Relaxed structures from a DFT study of the Sb vacancy at the Sb core of the 30° Shockley partial in AlSb (F-43m)

They can include metastable forms and reference structures, such as a clean host or a free molecule. Learned potentials proposed many of the starting structures, and made any amorphous part.

The defect in the dipole's cell (Al288Sb287, net moment 1 μB), relaxed in r2SCAN:
575
Lattice="23.3494 -21.4254 1.0394 22.1577 21.4254 -0.9375 0 0 17.4789" pbc="T T T"
Sb 13.614 10.247 -0.403
Al 16.155 11.131 -0.263
Al 31.298 11.155 -0.327
Sb 18.722 6.676 -0.216
Sb 26.312 6.672 -0.178
Al 21.255 7.557 -0.179
Al 28.827 7.563 -0.236
Sb 21.227 10.231 -0.189
Sb 28.794 10.237 -0.237
Al 23.752 11.118 -0.181
Sb 16.183 13.813 -0.233
Al 18.723 14.699 -0.152
Al 26.268 14.681 -0.168
Al 26.385 3.999 -0.121
Sb 23.751 13.791 -0.138
Sb 26.28 17.35 -0.077
Sb 18.791 17.375 -0.056
Al 21.33 18.283 -0.025
Sb 13.958 -0.505 0.065
Al 29.269 -3.119 0.249
Al 14.116 -3.178 0.254
Sb 31.913 -7.567 0.419
Sb 34.464 -3.91 0.416
Al 11.652 -6.753 0.46
Al 34.444 -6.615 0.523
Sb 11.638 -4.089 0.451
Sb 9.139 -7.612 0.657
Al 6.613 -3.153 0.831
Al 37.026 -3.064 0.914
Sb 6.609 -0.484 1.104
Al 4.188 0.495 1.065
Sb 44.905 -0.462 1.182
Al 42.404 0.446 1.242
Sb 4.621 3.137 1.34
Sb 37.198 -0.403 1.372
Al 7.219 3.937 1.427
Sb 7.255 6.636 1.503
Al 37.578 4.086 1.617
Sb 37.618 6.75 1.653
Al 9.794 7.533 1.699
Sb 10.156 -0.54 1.757
Sb 12.434 3.075 1.84
Sb 35.072 3.261 1.811
Al 32.587 7.628 1.805
Sb 32.567 10.29 1.833
Al 12.343 11.168 1.759
Sb 14.909 6.681 1.866
Sb 30.095 6.684 1.939
Sb 17.429 10.245 1.935
Al 14.956 4.004 1.954
Al 30.159 4.006 2.003
Sb 22.522 6.667 2.014
Al 17.445 7.567 1.957
Al 25.045 7.554 2.007
Sb 25.012 10.227 2
Al 19.963 11.128 1.994
Al 27.53 11.116 1.958
Sb 19.977 13.805 2.037
Sb 27.519 13.787 1.999
Sb 32.743 -0.451 2.119
Sb 20.064 3.111 2.057
Sb 27.653 3.108 2.066
Al 22.591 3.994 2.074
Al 22.505 14.697 2.058
Al 25.074 18.282 2.137
Sb 25.298 -0.462 2.207
Sb 17.662 -0.45 2.227
Al 12.59 0.416 2.166
Al 20.189 0.442 2.205
Al 27.81 0.434 2.175
Sb 22.553 17.373 2.157
Sb 20.404 -18.298 2.4
Al 22.925 -17.393 2.367
Sb 22.995 -14.717 2.445
Al 22.99 -6.691 2.439
Sb 22.926 -4.017 2.359
Al 17.855 -3.12 2.371
Al 25.449 -3.133 2.371
Al 17.973 -13.803 2.505
Al 25.525 -13.831 2.458
Sb 25.55 -11.153 2.482
Sb 17.976 -11.132 2.524
Al 28.085 -10.273 2.532
Al 20.494 -10.249 2.478
Sb 20.469 -7.575 2.451
Sb 28.076 -7.593 2.496
Al 15.408 -6.692 2.526
Sb 15.352 -4.019 2.463
Sb 30.565 -4.014 2.475
Al 33.091 -3.076 2.531
Al 30.607 -6.692 2.578
Al 10.313 -3.102 2.561
Al 35.058 0.721 2.622
Sb 33.167 -11.192 2.688
Al 12.921 -10.241 2.654
Sb 12.892 -7.564 2.667
Sb 35.716 -7.559 2.74
Al 7.87 -6.749 2.859
Sb 7.873 -4.092 2.94
Al 38.265 -6.701 2.982
Sb 38.325 -4.021 3.074
Al 40.888 -3.142 3.178
Al 8.107 0.436 3.169
Sb 3.066 -0.461 3.28
Al 0.577 0.456 3.328
Sb 41.156 -0.472 3.41
Al 38.658 0.404 3.509
Sb 8.48 3.071 3.644
Sb 38.803 3.107 3.752
Sb 11.071 6.612 3.919
Al 36.362 7.63 3.853
Al 11.058 3.908 3.954
Al 33.869 4.183 4.006
Sb 33.828 6.823 3.996
Al 13.604 7.554 4.027
Sb 13.611 10.249 3.97
Al 31.307 11.143 4.04
Al 28.831 7.568 4.129
Sb 28.796 10.24 4.131
Al 16.151 11.137 4.109
Sb 16.173 13.821 4.143
Sb 16.248 3.112 4.168
Sb 31.426 3.109 4.175
Al 18.784 3.999 4.226
Al 26.383 3.995 4.244
Sb 18.721 6.674 4.156
Sb 26.317 6.669 4.188
Al 21.253 7.558 4.193
Sb 21.229 10.233 4.18
Al 23.755 11.123 4.189
Sb 23.762 13.799 4.231
Al 18.714 14.7 4.225
Al 26.282 14.694 4.201
Al 31.52 0.412 4.327
Sb 23.87 3.104 4.266
Sb 18.77 17.377 4.329
Sb 26.325 17.372 4.292
Sb 21.508 -0.456 4.378
Sb 29.02 -0.462 4.404
Al 16.339 0.444 4.386
Al 24.021 0.433 4.375
Al 21.306 18.281 4.357
Sb 24.167 -18.291 4.549
Al 21.65 -3.126 4.53
Sb 13.793 -0.465 4.455
Al 19.148 -17.399 4.601
Al 26.706 -17.387 4.568
Al 21.734 -13.825 4.637
Sb 24.26 -7.585 4.633
Al 19.202 -6.689 4.632
Sb 19.137 -4.016 4.552
Sb 26.73 -4.029 4.578
Al 14.057 -3.126 4.633
Al 29.256 -3.125 4.624
Sb 19.215 -14.719 4.672
Sb 26.785 -14.713 4.65
Al 29.333 -13.85 4.714
Sb 29.366 -11.161 4.728
Sb 21.752 -11.147 4.661
Al 24.277 -10.261 4.662
Al 16.716 -10.249 4.717
Sb 16.689 -7.58 4.693
Al 26.79 -6.705 4.666
Sb 14.202 -11.134 4.805
Al 31.902 -10.258 4.846
Sb 31.918 -7.562 4.787
Al 11.601 -6.643 4.844
Sb 11.533 -3.938 4.817
Sb 34.485 -3.906 4.781
Al 34.452 -6.612 4.889
Sb 9.126 -7.616 5.021
Al 6.688 -3.161 5.171
Al 35.119 0.721 5.238
Al 37.069 -3.095 5.264
Sb 6.918 -0.484 5.379
Al 4.413 0.457 5.433
Sb 44.82 -0.462 5.594
Sb 37.436 -0.468 5.723
Al 42.323 0.451 5.656
Sb 4.627 3.131 5.706
Al 7.18 4.015 5.795
Sb 7.246 6.692 5.879
Al 37.605 4.091 5.955
Sb 37.625 6.756 6.018
Sb 35.116 3.24 6.135
Al 9.794 7.552 6.066
Al 12.344 11.178 6.129
Sb 12.394 3.051 6.212
Sb 14.898 6.667 6.237
Al 32.579 7.631 6.208
Sb 32.564 10.289 6.216
Al 14.938 3.984 6.32
Al 30.146 4.008 6.341
Sb 30.087 6.684 6.308
Al 17.438 7.56 6.325
Sb 17.427 10.239 6.302
Al 27.529 11.109 6.328
Sb 20.08 3.113 6.422
Sb 27.642 3.106 6.435
Al 22.602 3.996 6.442
Sb 22.528 6.669 6.382
Al 25.049 7.553 6.373
Sb 25.011 10.226 6.368
Al 19.962 11.124 6.363
Sb 19.981 13.801 6.403
Sb 27.513 13.779 6.373
Al 22.509 14.696 6.425
Sb 17.732 -0.455 6.528
Sb 32.959 -0.39 6.471
Al 20.238 0.443 6.54
Sb 22.565 17.373 6.518
Al 25.087 18.285 6.496
Sb 25.263 -0.468 6.589
Al 27.765 0.432 6.571
Al 22.91 -17.39 6.743
Sb 22.921 -4.021 6.73
Al 17.863 -3.125 6.722
Al 25.443 -3.138 6.742
Al 12.636 0.42 6.736
Sb 20.385 -18.294 6.776
Sb 22.989 -14.713 6.818
Al 25.518 -13.819 6.834
Al 20.495 -10.25 6.85
Sb 20.466 -7.576 6.822
Al 22.988 -6.695 6.811
Sb 15.362 -4.035 6.788
Sb 30.589 -3.991 6.839
Al 17.98 -13.802 6.871
Sb 17.977 -11.132 6.895
Sb 25.55 -11.142 6.853
Al 28.087 -10.264 6.903
Sb 28.085 -7.582 6.866
Al 15.416 -6.707 6.877
Al 30.619 -6.675 6.946
Al 33.121 -3.041 6.888
Al 12.927 -10.273 6.993
Sb 12.908 -7.608 6.966
Sb 33.169 -11.178 7.058
Sb 35.713 -7.55 7.114
Al 7.865 -6.766 7.232
Al 10.362 -3.265 7.159
Sb 7.859 -4.108 7.336
Al 38.261 -6.692 7.365
Sb 38.309 -4.011 7.474
Al 40.87 -3.129 7.565
Sb 3.119 -0.457 7.592
Al 0.625 0.457 7.655
Al 7.98 0.482 7.662
Sb 10.358 -0.655 7.807
Sb 41.068 -0.452 7.844
Al 38.559 0.481 7.974
Sb 8.456 3.114 7.995
Sb 38.787 3.158 8.137
Al 36.359 7.627 8.222
Al 11.05 3.931 8.319
Al 33.866 4.061 8.35
Sb 11.066 6.629 8.288
Sb 13.614 10.254 8.338
Sb 33.851 6.733 8.356
Al 13.605 7.56 8.393
Al 31.293 11.14 8.412
Sb 16.279 3.116 8.526
Sb 31.389 3.135 8.534
Sb 18.732 6.686 8.522
Al 28.824 7.554 8.503
Sb 28.789 10.226 8.502
Al 16.157 11.135 8.477
Sb 16.186 13.817 8.509
Al 31.601 0.471 8.614
Sb 23.87 3.103 8.64
Al 18.803 4.014 8.588
Al 26.384 3.995 8.618
Sb 26.31 6.668 8.561
Al 21.262 7.565 8.561
Sb 21.232 10.239 8.551
Al 23.757 11.124 8.559
Sb 23.757 13.799 8.603
Al 18.727 14.702 8.591
Al 26.275 14.689 8.572
Sb 29.091 -0.453 8.738
Al 16.57 0.458 8.732
Sb 18.797 17.379 8.689
Sb 26.301 17.363 8.664
Al 21.338 18.285 8.725
Sb 14.119 -0.496 8.786
Sb 21.488 -0.456 8.757
Al 23.999 0.43 8.758
Sb 24.171 -18.29 8.914
Al 26.706 -17.388 8.933
Sb 19.129 -4.017 8.918
Sb 26.74 -4.024 8.946
Al 21.643 -3.127 8.899
Al 19.15 -17.392 8.984
Sb 19.215 -14.713 9.048
Sb 26.785 -14.713 9.017
Al 21.736 -13.824 9.014
Sb 21.755 -11.146 9.033
Al 24.282 -10.259 9.038
Sb 24.265 -7.582 9.004
Al 19.193 -6.691 9.002
Al 26.796 -6.702 9.037
Al 14.138 -3.175 8.994
Al 29.267 -3.12 8.987
Al 29.326 -13.834 9.098
Sb 29.362 -11.151 9.107
Al 16.706 -10.256 9.086
Sb 16.678 -7.584 9.061
Sb 14.184 -11.125 9.182
Al 31.9 -10.256 9.219
Sb 31.912 -7.56 9.16
Al 11.682 -6.865 9.215
Sb 11.709 -4.237 9.201
Sb 34.464 -3.907 9.156
Al 34.444 -6.611 9.263
Sb 9.136 -7.632 9.388
Al 6.646 -3.155 9.543
Al 37.025 -3.062 9.654
Sb 6.717 -0.471 9.797
Al 4.267 0.476 9.843
Sb 44.928 -0.462 9.957
Al 42.42 0.446 9.999
Sb 37.193 -0.401 10.111
Sb 4.612 3.138 10.08
Al 7.177 4.005 10.173
Sb 7.242 6.683 10.258
Al 37.577 4.089 10.357
Sb 37.615 6.753 10.393
Al 9.791 7.547 10.441
Sb 12.447 3.085 10.546
Al 32.585 7.625 10.547
Al 12.344 11.173 10.499
Sb 35.071 3.263 10.551
Sb 14.916 6.688 10.599
Sb 32.566 10.287 10.575
Sb 10.455 -0.672 10.735
Al 14.975 4.012 10.672
Al 30.157 4.004 10.744
Sb 30.093 6.681 10.68
Al 17.453 7.574 10.693
Al 25.05 7.558 10.747
Sb 25.016 10.231 10.739
Sb 17.434 10.251 10.674
Al 19.969 11.134 10.734
Al 27.533 11.117 10.696
Sb 27.526 13.788 10.737
Sb 20.079 3.116 10.795
Sb 27.651 3.106 10.807
Al 22.601 4 10.814
Sb 22.529 6.673 10.754
Sb 19.986 13.811 10.778
Al 22.516 14.703 10.801
Sb 25.293 -0.462 10.946
Sb 32.738 -0.451 10.858
Al 20.259 0.448 10.947
Al 27.806 0.433 10.914
Al 12.835 0.456 10.891
Sb 22.576 17.38 10.9
Al 25.104 18.29 10.883
Sb 17.761 -0.458 10.959
Sb 20.407 -18.296 11.146
Al 22.929 -17.395 11.119
Sb 22.925 -4.016 11.096
Al 17.886 -3.13 11.108
Al 25.448 -3.133 11.109
Sb 22.997 -14.718 11.192
Al 17.972 -13.803 11.244
Al 25.527 -13.833 11.212
Sb 25.55 -11.154 11.229
Al 20.493 -10.249 11.218
Sb 20.467 -7.575 11.188
Sb 28.074 -7.596 11.244
Al 22.989 -6.69 11.178
Sb 15.389 -4.046 11.184
Sb 30.562 -4.013 11.216
Sb 17.974 -11.132 11.263
Al 28.085 -10.277 11.288
Al 15.425 -6.718 11.26
Al 30.604 -6.691 11.321
Al 10.406 -3.288 11.315
Al 33.088 -3.076 11.271
Sb 33.167 -11.181 11.431
Al 12.933 -10.281 11.405
Sb 12.92 -7.617 11.428
Al 35.052 0.722 11.359
Sb 35.716 -7.555 11.48
Al 7.879 -6.754 11.589
Al 38.266 -6.699 11.722
Sb 7.897 -4.094 11.667
Sb 38.324 -4.019 11.814
Al 40.887 -3.141 11.919
Al 8.213 0.408 11.878
Sb 3.166 -0.462 12.072
Al 0.649 0.448 12.094
Sb 41.147 -0.471 12.151
Al 38.651 0.406 12.248
Sb 8.505 3.058 12.332
Sb 38.801 3.109 12.492
Al 36.363 7.624 12.601
Al 11.068 3.908 12.659
Al 33.867 4.183 12.746
Sb 11.078 6.611 12.653
Sb 33.827 6.823 12.738
Sb 13.613 10.247 12.709
Al 13.609 7.552 12.76
Al 16.152 11.136 12.848
Al 31.31 11.152 12.783
Sb 16.262 3.116 12.897
Sb 31.424 3.109 12.916
Sb 18.729 6.681 12.893
Sb 26.32 6.674 12.929
Al 21.261 7.565 12.933
Al 28.834 7.572 12.87
Sb 21.236 10.24 12.92
Sb 28.8 10.246 12.871
Al 23.763 11.132 12.929
Sb 16.174 13.82 12.882
Al 26.302 14.708 12.942
Sb 23.874 3.108 13.008
Al 18.798 4.008 12.963
Al 26.386 3.999 12.986
Sb 23.779 13.809 12.972
Al 18.715 14.699 12.964
Sb 26.368 17.387 13.032
Sb 13.982 -0.501 13.126
Sb 21.525 -0.453 13.14
Sb 29.015 -0.462 13.145
Al 24.034 0.436 13.126
Al 31.516 0.412 13.067
Al 16.488 0.458 13.114
Sb 18.773 17.376 13.067
Al 21.31 18.279 13.092
Sb 24.185 -18.295 13.298
Al 19.147 -17.397 13.343
Al 26.728 -17.406 13.327
Sb 19.15 -4.019 13.298
Sb 26.728 -4.028 13.32
Al 21.66 -3.125 13.273
Sb 19.213 -14.717 13.414
Sb 26.794 -14.728 13.402
Al 21.732 -13.823 13.38
Sb 21.749 -11.145 13.402
Al 24.275 -10.259 13.405
Sb 16.696 -7.584 13.439
Sb 24.257 -7.583 13.375
Al 19.208 -6.692 13.376
Al 26.788 -6.703 13.409
Al 14.117 -3.171 13.357
Al 29.253 -3.125 13.365
Al 29.342 -13.869 13.495
Sb 29.369 -11.176 13.488
Al 16.718 -10.253 13.461
Sb 31.916 -7.563 13.53
Sb 34.482 -3.907 13.52
Sb 14.207 -11.143 13.565
Al 31.901 -10.26 13.593
Al 11.629 -6.687 13.601
Al 34.45 -6.614 13.63
Sb 11.598 -3.981 13.584
Sb 9.133 -7.601 13.764
Al 6.74 -3.132 13.905
Al 37.065 -3.096 14.002
Al 35.112 0.721 13.975
Sb 7.218 -0.502 14.244
Al 4.609 0.413 14.229
Sb 44.819 -0.464 14.319
Al 42.323 0.452 14.387
Sb 37.427 -0.469 14.46
Sb 4.68 3.098 14.453
Al 7.257 3.896 14.572
Sb 7.279 6.605 14.641
Al 37.603 4.089 14.697
Sb 37.625 6.753 14.765
Al 9.802 7.535 14.809
Sb 12.361 3.022 14.944
Sb 35.115 3.239 14.875
Al 32.58 7.636 14.949
Al 12.344 11.171 14.868
Sb 14.888 6.647 14.972
Sb 30.088 6.688 15.05
Sb 17.422 10.229 15.041
Sb 32.566 10.296 14.958
Al 14.94 3.956 15.055
Al 30.148 4.011 15.081
Sb 22.533 6.675 15.123
Al 17.433 7.546 15.063
Al 25.056 7.564 15.113
Sb 25.024 10.239 15.109
Al 19.959 11.118 15.102
Al 27.544 11.132 15.068
Sb 19.98 13.796 15.141
Sb 27.542 13.81 15.114
Sb 32.956 -0.392 15.21
Sb 20.08 3.116 15.165
Sb 27.643 3.108 15.177
Al 22.604 4.001 15.183
Al 22.509 14.693 15.161
Al 25.092 18.279 15.227
Sb 17.741 -0.455 15.31
Sb 25.266 -0.464 15.341
Al 12.85 0.421 15.308
Al 20.248 0.448 15.303
Al 27.767 0.435 15.317
Sb 22.567 17.369 15.252
Sb 20.389 -18.294 15.515
Al 22.916 -17.393 15.484
Sb 15.379 -4.035 15.545
Sb 22.922 -4.018 15.477
Al 17.879 -3.128 15.47
Al 25.443 -3.134 15.486
Sb 22.989 -14.715 15.557
Al 17.977 -13.8 15.613
Al 25.519 -13.822 15.575
Sb 17.977 -11.129 15.641
Sb 25.55 -11.145 15.593
Al 20.494 -10.248 15.592
Sb 20.467 -7.574 15.568
Sb 28.084 -7.583 15.608
Al 15.425 -6.708 15.624
Al 22.988 -6.692 15.554
Sb 30.588 -3.992 15.58
Al 33.12 -3.042 15.628
Al 28.087 -10.266 15.65
Sb 12.915 -7.598 15.741
Al 30.617 -6.676 15.687
Sb 33.169 -11.192 15.798
Al 12.929 -10.266 15.75
Al 10.385 -3.077 15.823
Sb 35.711 -7.556 15.852
Al 7.9 -6.715 15.981
Al 38.258 -6.696 16.103
Sb 7.903 -4.032 16.094
Sb 38.305 -4.014 16.211
Al 40.866 -3.132 16.3
Sb 3.122 -0.464 16.287
Al 0.627 0.459 16.366
Sb 41.058 -0.455 16.57
Al 38.552 0.478 16.707
Al 8.446 0.187 16.789
Sb 8.566 2.933 16.777
Sb 38.785 3.154 16.876
Sb 11.079 6.616 17.023
Al 36.359 7.629 16.967
Al 11.074 3.918 17.101
Al 33.867 4.061 17.089
Sb 33.852 6.734 17.095
Al 13.609 7.553 17.135
Sb 16.254 3.111 17.275
Sb 31.391 3.136 17.274
Al 18.789 4.003 17.329
Al 31.605 0.473 17.355
Sb 23.869 3.106 17.381
Sb 21.479 -0.454 17.52
Sb 29.096 -0.452 17.48
Al 16.462 0.448 17.462
Al 23.994 0.433 17.508
Sb 24.186 -18.291 17.649
Al 21.642 -3.125 17.646
Al 19.147 -17.392 17.72
Al 26.73 -17.401 17.664
Sb 26.793 -14.723 17.748
Al 21.733 -13.822 17.75
Sb 24.266 -7.581 17.744
Al 19.193 -6.687 17.749
Sb 19.126 -4.012 17.674
Sb 26.741 -4.02 17.687
Sb 19.213 -14.713 17.786
Al 29.342 -13.864 17.831
Sb 29.368 -11.173 17.841
Sb 21.755 -11.145 17.772
Al 24.28 -10.257 17.774
Al 16.706 -10.248 17.832
Sb 16.677 -7.575 17.815
Al 26.796 -6.697 17.775
Sb 14.186 -11.122 17.932
Al 31.901 -10.264 17.957
